First-principles data

gaseous SiMeF, name: fluoro(methyl)silicon / binary-encounter-Bethe (BEB) theory on Hartree-Fock orbitals with an ωB97M-V threshold (remark: not checked against measurements) / total ionisation cross section σ_ion for 10 eV electrons: 0.198 Å² / total ionisation cross section σ_ion for 12 eV electrons: 0.628 Å² / total ionisation cross section σ_ion for 15 eV electrons: 1.19 Å² / total ionisation cross section σ_ion for 20 eV electrons: 2.62 Å² / total ionisation cross section σ_ion for 30 eV electrons: 4.82 Å² / total ionisation cross section σ_ion for 50 eV electrons: 6.58 Å²
the reaction 1/4 CoSi(s) + SiHCl3(g) → 1/4 CoSi2(s) + 3/4 SiCl4(g) + 1/2 H2(g) / optB88-vdW//rev-vdW-DF2 (remark: not checked against measurements) / ΔE_elec of reaction: -0.03 eV / free energy of reaction, ΔGr, at 200 °C and a partial pressure of 1 bar for each gas: -0.10 eV / free energy of reaction, ΔGr, at 300 °C and a partial pressure of 1 bar for each gas: -0.11 eV / free energy of reaction, ΔGr, at 400 °C and a partial pressure of 1 bar for each gas: -0.12 eV
the aqueous cleavage of the Si-O bond of Si(OH)3-OSi(OH)3 (a cluster model of SiO2) by water (helped by NH4⁺), 3 further explicit waters, etchant at 1 mol/L, associative path / PBE0-D3(BJ)/SMD//B3LYP-D4 (remark: this method missed its lab check) / relative free energy of the product complex (PC) at 25 °C, with the sum of the isolated reactants set to zero: 18.6 kJ mol⁻¹
initially bare TiN(100), after adsorbing 22.4 O per nm², reaction 1/2 O2(g) → O(surface), 0.71 nm² cell / r2SCAN+rVV10 (remark: not checked against measurements; a rebuilt layer, which a real surface needn't reach; the slab may be too thin) / average reaction energy from zero to this coverage: -3.02 eV / average reaction energy from 16.8 per nm² to this coverage: -2.22 eV
V_O defect in a stack of a-SiO₂ sandwiched between TaN(001) electrodes, with added O at an areal density of 4.0 nm⁻², 2.0 Å from the electrode's outer plane at interface 2, at a site bonded to 1 Si + 1 Ta, 8.0×10¹³ per cm² / hybrid DFT (HSE06) (remark: one site in one model; only its sign was checked against measurements) / electron Schottky barrier shift (positive if the effective work function rises): 0.12 eV
In-Ga-Zn oxide (amorphous, 4:2:3 metal atomic ratio), O atom (bonded to 2 In and 2 Zn; 2.53 Å from the defect) at interstitial H (charge -1; as H on metal; nearest metals In at 1.8 Å, In at 2.1 Å, Zn at 2.5 Å, Ga at 2.5 Å and Zn at 3.2 Å) / DFT (r2SCAN) (remark: such values missed their lab check; a learned potential made the glass; usually not the lowest form at this charge) / ¹⁷O quadrupole coupling constant (C_Q): 2.72 MHz / electric field gradient asymmetry parameter: 0.61
gaseous Rh(CO)⁺, triplet, cation of: carbonylrhodium / B2GP-PLYP-D3(BJ)//ωB97X-D3(BJ) (remark: the singlet is spin-contaminated, so the true gap is probably about twice this) / singlet energy relative to the triplet (without ZPE): 0.32 eV
α-cristobalite SiO₂(101) with mixed OSiMe3/OH termination (2.4 and 2.4 nm⁻², respectively), etch step (*O)Si(CH3)3 + HCl(g) + H2O(g) → (*O)SiCl(CH3)2 + CH4(g) + H2O(g) (HCl replacing CH3, with H2O as the proton's relay), 1.63 nm² cell / transition-state theory on rev-vdW-DF2//r2SCAN+rVV10 (remark: r2SCAN+rVV10 missed its lab check on barriers; a higher saddle may lie on the way) / log10 of the first-order rate constant in s⁻¹ for reaction of the adsorbed reactant at 25 °C: -26.0 / log10 of the first-order rate constant in s⁻¹ for reaction of the adsorbed reactant at 250 °C: -9.4 / log10 of the first-order rate constant in s⁻¹ for reaction of the adsorbed reactant at 600 °C: -0.6